tetragonal K3SiH7 (space group No. 127) / r²SCAN / volume: 13.8 Å³ per atom
hexagonal RbHfBr3 (space group No. 194) / GGA-PBEsol / volume: 30.2 Å³ per atom
orthorhombic TiVCr2N4 (space group No. 47) / r²SCAN / volume: 9.2 Å³ per atom
monoclinic Cs2H2Te (space group No. 15) / GGA-PBEsol / volume: 33.6 Å³ per atom